* amorphous oxide with a metal composition of In:Ga:Zn = 1:4:1, Ga atom (bonded to 5 O at 1.87 to 2.09 Å), sample 8, generated by quenching, no defect introduced: HSE06 on r2SCAN geometries (remark: such values missed their lab check; a learned potential made the glass) nuclear quadrupole coupling constant C_Q of ⁷¹Ga -11.7 MHz
* amorphous In-Ga-Zn oxide (In:Ga:Zn = 2:3:1), Ga atom (bonded to 4 O; 3.86 Å from the defect) at an O vacancy (charge +2; the missing O was bonded to 1 In and 2 Ga; nearest metals Ga at 2.0 Å, In at 2.0 Å, Ga at 3.0 Å, Ga at 3.1 Å and Ga at 3.5 Å): DFT (r2SCAN) (remark: such values missed their lab check; a learned potential made the glass) nuclear quadrupole coupling constant C_Q of ⁷¹Ga 26.7 MHz, quadrupole asymmetry parameter η 0.23
* amorphous Ga-Zn oxide (Ga:Zn = 5:1), Ga atom (neighbours O at 1.82, 1.84, 1.86 and 1.87 Å; nearest metal Zn at 2.76 Å; 3.96 Å from the defect) at an O vacancy (charge +2; the missing O was bonded to 2 Ga and 1 Zn; nearest metals Zn at 2.2 Å, Ga at 2.4 Å, Ga at 2.9 Å, Zn at 3.3 Å and Ga at 3.3 Å): DFT (r2SCAN) (remark: such values missed their lab check; a learned potential made the glass; includes a lasting rearrangement of the glass) nuclear quadrupole coupling constant C_Q of ⁷¹Ga 12.1 MHz, quadrupole asymmetry parameter η 0.30
* amorphous InGaO_x (In/Ga = 1/5), Ga atom (bonded to 5 O; 3.25 Å from the defect) at interstitial H (charge -1; as H on metal; nearest metals Ga at 1.6 Å, In at 2.3 Å, Ga at 3.0 Å, In at 3.1 Å and Ga at 3.2 Å): HSE06 on r2SCAN geometries (remark: such values missed their lab check; a learned potential made the glass; usually not the lowest form at this charge; the sign means little, as η is near 1) nuclear quadrupole coupling constant C_Q of ⁷¹Ga -8.2 MHz
* amorphous GaZnO_x (Ga/Zn = 1/1), Ga atom (bonded to 4 O; 3.38 Å from the defect) at an O vacancy holding one H (charge +1; as H on metal; the missing O was bonded to 2 Ga and 1 Zn; nearest metals Ga at 1.5 Å, Ga at 2.1 Å, Zn at 2.3 Å, Ga at 3.3 Å and Ga at 3.4 Å): DFT (r2SCAN) (remark: such values missed their lab check; a learned potential made the glass; the sign means little, as η is near 1) nuclear quadrupole coupling constant C_Q of ⁷¹Ga 11.8 MHz, quadrupole asymmetry parameter η 0.99
* amorphous oxide with a metal composition of In:Ga:Zn = 3:2:1, Ga atom (bonded to 5 O; 2.40 Å from the defect) at interstitial H (charge +1; as a hydroxyl; nearest metals Ga at 2.4 Å, Zn at 2.4 Å, Zn at 2.6 Å, In at 2.6 Å and In at 2.7 Å): DFT (r2SCAN) (remark: such values missed their lab check; a learned potential made the glass) nuclear quadrupole coupling constant C_Q of ⁷¹Ga 22.0 MHz, quadrupole asymmetry parameter η 0.67
* Ga2O3 (amorphous), Ga atom (bonded to 5 O; 3.75 Å from the defect) at an O vacancy holding one H (charge -1; as H on metal; the missing O was bonded to 3 Ga; nearest metals Ga at 2.0 Å, Ga at 2.0 Å, Ga at 2.6 Å, Ga at 2.7 Å and Ga at 3.0 Å): LAK on r2SCAN geometries (remark: such values missed their lab check; a learned potential made the glass; metals trap two of the electrons) nuclear quadrupole coupling constant C_Q of ⁷¹Ga 20.4 MHz
* amorphous GaZnO_x (Ga/Zn = 2/1), Ga atom (bonded to 4 O; 3.61 Å from the defect) at interstitial H (charge +1; as a hydroxyl; nearest metals Ga at 2.3 Å, Zn at 2.6 Å, Zn at 2.6 Å, Ga at 3.0 Å and Zn at 3.3 Å): DFT (r2SCAN) (remark: such values missed their lab check; a learned potential made the glass) nuclear quadrupole coupling constant C_Q of ⁷¹Ga -19.0 MHz, quadrupole asymmetry parameter η 0.62